Calculated properties

crystal & system & functional & remark & thermochemical reaction threshold ΔE(0 K) [eV] \\
\hline
gas-phase dissociative ionization e⁻ + AlH2(nBu) → AlH(nBu) + H⁺ + 2 e⁻ & - & CCSD(T)//ωB97X-D3(BJ) & not checked against measurements & 17.22 \\
the gas-phase dissociative ionization e⁻ + Ir(O2CH) → Ir⁺ + O2CH + 2 e⁻ & - & ωB97M-V//ωB97X-D3(BJ) & not checked against measurements; a ground state's spin is unsure & 12.18 \\
e + RhFCl₂ → Cl + RhFCl+ + 2e (dissociative ionization, gas phase) & - & CCSD(T)//ωB97X-D3(BJ) & not checked against measurements; a ground state's spin is unsure & 12.57 \\
the gas-phase dissociative electron attachment e⁻ + PdO2 → PdO + O⁻ & - & PBE0-D3(BJ)//ωB97X-D3(BJ) & not checked against measurements; a ground state's spin is unsure & 1.25 \\
reaction ReO₃(OH)(g) + e⁻ → ReO₂(OH)(g) + O⁻(g) & - & r2SCAN-D4//ωB97X-D3(BJ) & not checked against measurements & 4.87 \\
gas-phase dissociative electron attachment e⁻ + EtSH → CH2SH + CH3⁻ & parent molecule: ethanethiol & PBE0-D3(BJ)//ωB97X-D3(BJ) & not checked against measurements & 3.52 \\
gas-phase ion-pair dissociation e⁻ + PdH₂ → PdH⁺ + H⁻ + e⁻ & - & PBE0-D3(BJ)//ωB97X-D3(BJ) & not checked against measurements; a species has a lower, rearranged form & 9.28 \\
gas-phase ion-pair formation e⁻ + BMeEt → BEt⁺ (rearranged) + CH3⁻ + e⁻ & - & CCSD(T)//ωB97X-D3(BJ) & not checked against measurements & 11.68 \\
gas-phase dissociative electron attachment e⁻ + W(tBu)F5 → WF5⁻ + tBu & - & r2SCAN-D4//ωB97X-D3(BJ) & not checked against measurements & -0.29 \\
the gas-phase dissociative ionization e⁻ + Y(MeCp) → Y + MeCp⁺ + 2 e⁻ & - & B2GP-PLYP-D3(BJ)//ωB97X-D3(BJ) & not checked against measurements; a ground state's spin is unsure; an atom's spin-orbit lowering may be too small & 12.03 \\
the gas-phase dissociative ionization e⁻ + Al(NEtMe)2 → Al(NEtMe)⁺ + NEtMe + 2 e⁻ & - & PBE0-D3(BJ)//ωB97X-D3(BJ) & not checked against measurements & 9.55 \\
gas-phase dissociative electron attachment e⁻ + SbH2Ph → SbHPh⁻ + H & - & ωB97M-V//ωB97X-D3(BJ) & not checked against measurements & 1.29 \\
gas-phase dissociative electron attachment e⁻ + GaCl2(OMe) → GaCl(OMe) + Cl⁻ & - & r2SCAN-D4//ωB97X-D3(BJ) & not checked against measurements & 0.56 \\
the gas-phase dissociative electron attachment e⁻ + IrOBr → IrBr + O⁻ & - & r2SCAN-D4//ωB97X-D3(BJ) & not checked against measurements & 3.98 \\
the gas-phase ion-pair formation e⁻ + WH2Cl3 → WH2Cl2⁺ + Cl⁻ + e⁻ & - & B2GP-PLYP-D3(BJ)//ωB97X-D3(BJ) & not checked against measurements; a structure keeps a stray imaginary mode & 8.21 \\
dissociative attachment of a free electron to GaBrI (gas phase, products GaI⁻ and Br) & - & B2GP-PLYP-D3(BJ)//ωB97X-D3(BJ) & not checked against measurements & 1.22 \\
gas-phase ion-pair formation e⁻ + InMe3(PH3) → InMe2(PH3)⁺ + CH3⁻ + e⁻ & - & B2GP-PLYP-D3(BJ)//ωB97X-D3(BJ) & not checked against measurements & 7.96 \\
gas-phase dissociative electron attachment e⁻ + BH2(OtBu) → BH2 + OtBu⁻ & - & PBE0-D3(BJ)//ωB97X-D3(BJ) & not checked against measurements & 4.17 \\
reaction CF₂Br₂(g) + e⁻ → CFBr₂(g) + F⁻(g) & - & B2GP-PLYP-D3(BJ)//ωB97X-D3(BJ) & not checked against measurements & 1.37 \\
gas-phase dissociative ionization e⁻ + CoEt(CO)3 → Co(CO)3 + C2H5⁺ + 2 e⁻ & - & ωB97M-V//ωB97X-D3(BJ) & not checked against measurements; the double hybrid and the other functionals disagree & 9.67 \\
gas-phase dissociative electron attachment e⁻ + B(O)Me → BO + CH3⁻ & - & PBE0-D3(BJ)//ωB97X-D3(BJ) & not checked against measurements & 4.94 \\
gas-phase dissociative electron attachment e⁻ + Et2S2 → CH3CHSSCH2CH3⁻ + H & parent molecule: diethyl disulfide & CCSD(T)//ωB97X-D3(BJ) & not checked against measurements & 2.34 \\
gas-phase ion-pair dissociation e⁻ + VF₄ → VF₃⁺ + F⁻ + e⁻ & - & B2GP-PLYP-D3(BJ)//ωB97X-D3(BJ) & not checked against measurements; a structure keeps a stray imaginary mode & 11.31 \\
the gas-phase dissociative ionization e⁻ + TiCl4(OH2) → TiCl3(OH2)⁺ + Cl + 2 e⁻ & - & B2GP-PLYP-D3(BJ)//ωB97X-D3(BJ) & not checked against measurements & 10.78 \\
neutral loss of OH on electron ionization of gaseous Zr(OH)₃ (products: Zr(OH)₂⁺ + OH + 2 e⁻) & - & PBE0-D3(BJ)//ωB97X-D3(BJ) & not checked against measurements & 11.67 \\
gas-phase ion-pair formation e⁻ + Zn(CH2tBu)Cl → Zn(CH2tBu)⁺ + Cl⁻ + e⁻ & - & PBE0-D3(BJ)//ωB97X-D3(BJ) & not checked against measurements & 7.80 \\
the gas-phase dissociative ionization e⁻ + HfF2(NMe2) → HfF2⁺ + NMe2 + 2 e⁻ & - & PBE0-D3(BJ)//ωB97X-D3(BJ) & not checked against measurements & 11.54 \\
the gas-phase dissociative electron attachment e⁻ + Zn(OH)(hfac) → Zn(OH) + hfac⁻ & hfac: hexafluoroacetylacetonato & B2GP-PLYP-D3(BJ)//ωB97X-D3(BJ) & not checked against measurements & 0.27 \\
the gas-phase dissociative ionization e⁻ + TaF4(SMe) → TaF4 + SMe⁺ + 2 e⁻ & - & r2SCAN-D4//ωB97X-D3(BJ) & not checked against measurements & 12.38 \\
gas-phase dissociative ionization e⁻ + PH2(OSiMe3) → PH2⁺ + OSiMe3 + 2 e⁻ & - & r2SCAN-D4//ωB97X-D3(BJ) & not checked against measurements & 13.82 \\
gas-phase ion-pair dissociation e⁻ + ReS₃ → ReS₂⁺ + S⁻ + e⁻ & - & B2GP-PLYP-D3(BJ)//ωB97X-D3(BJ) & not checked against measurements; spin-contaminated; a ground state's spin is unsure & 11.46 \\
Pd(PF₃)⁻ formation through loss of neutral PF₃ in DEA to gaseous Pd(PF₃)₂ & - & PBE0-D3(BJ)//ωB97X-D3(BJ) & not checked against measurements & 0.62 \\